Gd3Co2Ge3 (space group #63) by r²SCAN → energy of formation -0.67 eV per atom
SrPtWO6 (space group #149) by r²SCAN → energy above hull 115 meV/atom, cohesive energy 5.63 eV/atom, density 7.34 g/cm³, formation energy with spin-orbit coupling -2.026 eV/atom
MnS2 (space group #164) by r2SCAN+rVV10 → hole mass (in the ab plane) 0.45 m_e, hole mass (along c) 2.2 m_e
MnNi3Zn2 (space group #123) by r²SCAN → plasma frequency 5.68 eV, rms Fermi velocity 6.47 ×10⁵ m/s, resistivity times mean free path 11.4 ×10⁻¹⁶ Ω m², lowest plasma frequency 5.63 eV, highest plasma frequency 5.70 eV, resistivity times mean free path along best axis 10.8 ×10⁻¹⁶ Ω m²
FrAg3S2 (space group #164) by r2SCAN+rVV10 → field gradient Vzz (Fr) 17.0 ×10²¹ V/m², field gradient's asymmetry (Fr) 0.00, field gradient Vzz (Ag) -20.3 ×10²¹ V/m², field gradient's asymmetry (Ag) 0.08, field gradient Vzz (S) 4.09 ×10²¹ V/m², field gradient's asymmetry (S) 0.00
Zr3PS3 (space group #214) by HSE06 → theoretical least direct gap 0.54 eV, theoretical band gap with spin-orbit coupling 0.22 eV, theoretical least direct gap with spin-orbit coupling 0.54 eV
Na3Cd2PtO6 (space group #12) by r²SCAN → net moment 0.08 μB per atom
Cu3B6O12·H2O (space group #43) by r2SCAN+U → energy of formation -2.02 eV per atom
TaFe4Ga (space group #216) by r²SCAN → colour CIELAB (L*) 79, colour CIELAB (a*) -4, colour CIELAB (b*) 4, colour CIELAB (C*) 5
BaHfV2O8 (space group #164) by r²SCAN → elastic constant (C11) 138 GPa, elastic constant (C12) 69.3 GPa, elastic constant (C13) 37.6 GPa, elastic constant (C33) 98.6 GPa, elastic constant (C44) 28.5 GPa, elastic constant (C14) 11.4 GPa
ScHf5N5 (space group #12) by r²SCAN → states at the Fermi level per eV per atom of its element (Sc 3d) 0.23, states at the Fermi level per eV per atom of its element (Hf 5d) 0.56, states at the Fermi level per eV per atom of its element (N 2p) 0.086
Sr3Rh4Sb4 (space group #217) by r²SCAN → electrons per atom (filled shells, Rh 4d) 8.6, band centre from the Fermi level (filled shells, Rh 4d) -2.77 eV, electrons per atom (filled shells, Sb 5s) 1.6, band centre from the Fermi level (filled shells, Sb 5s) -10.26 eV, electrons per atom (filled shells, Sb 5p) 3.8, band centre from the Fermi level (filled shells, Sb 5p) -3.64 eV
ScMg2Sn3 (space group #65) by r²SCAN → mean Bader charge (Sc) 1.38 e, mean Bader charge (Mg) 1.48 e, mean Bader charge (Sn) -1.44 e
SrLa4Te5 (space group #139) by r2SCAN+rVV10 → states at the Fermi level per eV per atom of its element (Sr 4d) 0.28, states at the Fermi level per eV per atom of its element (La 5d) 1.02, states at the Fermi level per eV per atom of its element (La 4f) 0.24, states at the Fermi level per eV per atom of its element (Te 5s) 0.003, states at the Fermi level per eV per atom of its element (Te 5p) 0.069
InO (space group #139) by r²SCAN → mean Bader basin volume (In) 21.2 Å³, mean Bader basin volume (O) 14.9 Å³
KNa2Pu2O7 (space group #63) by r²SCAN → electron density of states mass 3.0 m_e, effective density of conduction states at 300 K 1.3e+20 per cm³, distance to the next conduction band of its spin 0.00 eV, distance to the conduction bottom of the other spin 0.76 eV, hole mass 4.5 m_e, hole density of states mass 4.8 m_e
SrV13O18 (space group #1) by r2SCAN+U → mean Bader charge (Sr) 1.72 e, mean Bader charge (V) 1.75 e, mean Bader charge (O) -1.36 e
Rb2CaFeF6 (space group #139) by r2SCAN+U → site moments (Fe) 3.46 μB
NaBN2H6 (space group #14) by r²SCAN → distance to the next valence band 0.00 eV
La3Au2Sn4 (space group C2/m), 119Sn Mössbauer spectrum by r²SCAN → mean isomer shift against CaSnO3 or SnO2 1.86 mm/s
Sr2PtSn2 (space group #12) by r²SCAN → volume 28.7 Å³ per atom
Mg15Ga (space group #187) by r²SCAN → mean Bader basin volume (Mg) 14.6 Å³, mean Bader basin volume (Ga) 44.9 Å³
Cr2P2O7 (space group C2/m) by r2SCAN+U → mean Bader charge (Cr) 1.55 e, mean Bader charge (P) 3.91 e, mean Bader charge (O) -1.56 e
Rb2K2IrO4 (space group #12) by r²SCAN → elastic constant (C44) 15.7 GPa, elastic constant (C55) 18.5 GPa, elastic constant (C66) 13.7 GPa, elastic constant (C15) 6.2 GPa, elastic constant (C25) 5.2 GPa, elastic constant (C35) 17.0 GPa
GdSb2 (space group Cmce) by r2SCAN+rVV10 (remark: metallic, and in good metals electrons carry most of the heat) → bulk over shear modulus 1.80, longitudinal sound speed 3.75 km/s, transverse sound speed 2.12 km/s, mean sound speed 2.36 km/s, Debye temperature 231 K, minimum lattice thermal conductivity 0.48 W/(m K)
Hf3TaN2 (space group #63) by r²SCAN → mean Bader basin volume (Hf) 15.4 Å³, mean Bader basin volume (Ta) 20.6 Å³, mean Bader basin volume (N) 11.0 Å³
MgNi2Pt9 (space group P4/mmm) by r²SCAN → sizes of spin moments (with spin-orbit coupling, Ni) 0.99 μB
Ba2GaGe3 (space group Fmmm) by r²SCAN → colour CIELAB (L*) 70, colour CIELAB (a*) -8, colour CIELAB (b*) 0.00, colour CIELAB (C*) 8
ZrAgAu (space group #11) by r²SCAN → elastic constant (C44) 15.1 GPa, elastic constant (C55) 62.0 GPa, elastic constant (C66) 41.5 GPa, elastic constant (C15) -6.7 GPa, elastic constant (C25) 6.6 GPa, elastic constant (C35) -3.5 GPa
TiNb7 (space group I4/mmm) by r²SCAN → shear modulus 19.4 GPa, Young's modulus 55.9 GPa, Poisson ratio 0.44, density 8.09 g/cm³, hydrostatic bulk modulus 165 GPa, universal anisotropy index 4.9
Tl2IrF6 (space group P-3m1) by r²SCAN → mean Bader basin volume (Tl) 26.6 Å³, mean Bader basin volume (Ir) 12.0 Å³, mean Bader basin volume (F) 13.7 Å³
YNbB3 (space group #11) by r²SCAN → reflectance (450 nm) 43 %, reflectance (550 nm) 51 %, reflectance (633 nm) 53 %, reflectance (650 nm) 53 %